Cu(acac)2 adsorbed on Al-terminated θ-CuAl2(001) precovered with 16.4 H per nm², 1.83 nm² cell, acac: acetylacetonate
functional: r²SCAN+rVV10//rev-vdW-DF2
remark: the same calculation in rev-vdW-DF2 missed its lab check on clean surfaces; the surface itself rearranges; the layer rearranges into a higher form than its reference, and a lower one may exist; it may split as it lands; may include a further rebuilding of the surface; the clean surface was searched harder than the layer; it binds differently on the clean surface
shift in adsorption energy vs. the clean surface (positive if weaker): 0.43 eV